First-principles data

Task: estimate the optB88-vdW//r2SCAN+rVV10 result for the reaction [C3H8Si]H* + RuO4 → [C3H8Si]ORuO2(OH)* at a full inhibitor layer of (dimethylamino)trimethylsilane (bound by SiMe3(NMe2) + H* → SiC3H9* + C2H7N; 0.7 per nm²) on model SiOCH: methylated a-SiO₂, 2.8 Si-CH₃ nm⁻², 1.4 OH nm⁻² (1.45 nm² surface unit cell) (remark: not checked against measurements; one patch of a glass that a learned potential made; the slab may have a lower form).
Answer: ΔE_r for forming the adsorbed products from the non-interacting reactants -0.70 eV

Task: estimate the r²SCAN result for an O atom (bonded to 2 In and 2 Zn; 3.56 Å from the defect) at an O vacancy holding two H (charge +2; as one H on metal and a hydroxyl; the missing O was bonded to 3 In and 1 Zn; nearest metals Zn at 1.7 Å, In at 2.2 Å, In at 2.3 Å, In at 2.5 Å and Zn at 3.0 Å) in amorphous InGaZnO4 (remark: not checked against measurements; a learned potential made the glass; without the cell's charged background, about 0.2 eV higher per unit of positive charge; with the core hole its sign may differ).
Answer: initial-state ΔBE(O 1s) vs. the O mean in the defect-free film 0.42 eV and O 1s binding energy shift in the initial-state approximation, relative to the same atom without the defect 0.49 eV